## monoclinic HfO₂, N_{O}–Ca_{Hf} complex, charge +1, spin 1, on the O site with 3 Hf at a mean 2.08 Å, about C1 symmetry, nucleus: Hf with 6 O at 2.04 to 2.20 Å and 1 N at 2.30 Å, 2.3 Å from the atom with the most spin
HSE results
remark: the isotropic part lacks core polarization
isotropic ¹⁷⁷Hf hyperfine coupling a: 12.1 MHz
axial ¹⁷⁷Hf hyperfine coupling b (A∥ = a + 2b): 3.52 MHz